Calculated properties

Na2CdSnTe4 (No. 121), (100) surface plane, 4.1-Å-thick slab by DFT-PBEsol -> mean nearest-neighbour distance 2.920 Å, geometric slab thickness excluding atomic radii 2.830 Å, minimum interatomic distance 2.770 Å
CaO (No. 139), point defect Li_i^×, +3% biaxial (001) strain, 32-atom supercell, O-rich conditions by DFT-PBE -> energy of formation 2.60 eV
NbWTi2O8 (No. 8), point defect V_O^× (site 8 of 8), 36-atom supercell by DFT-PBEsol -> density of states within about 0.4 eV of the Fermi energy 0.257 states/eV per atom
BPS4 (No. 82) by DFT-PBEsol -> ΔHf -0.33 eV/atom
SrLi3 (No. 225) by DFT-r2SCAN -> density of states within about 0.4 eV of the Fermi energy 0.698 states/eV per atom
beta-cristobalite SiO2 (No. 122), (110) surface plane, 12.5-Å-thick slab by revPBE+D3(BJ) (remark: doubtful: it includes the strain energy of another functional's geometry) -> specific surface energy 1.94 J m-2 [experimental value: SiO2 (phase not stated): mean surface energy = 0.3 J/m²]
dhcp Al (No. 194), (0001) surface plane, 7.1-Å-thick slab by SCAN -> specific surface energy 0.90 J m-2 [experimental value: Al (fcc, Fm-3m): mean surface energy = 1.169 J/m² (polycrystal, ultrasonic measurement)]
TaNb3V2C6 (C2/m), neutral C interstitial, 36-atom cell, from the pure elements by PET-OMAD-S (machine-learned potential) -> energy of formation 2.80 eV